{"compound": "Sr2AuCuAs2", "space_group": "P-6m2", "method": "r2SCAN", "ρ_calc [g cm⁻³]": 6.840, "mean nearest-neighbour distance [Å]": 2.787, "unit-cell edge length a [Å]": 4.388, "c-axis length [Å]": 8.527, "avg. NN distance at the Au site (3 neighbors) [Å]": 2.533}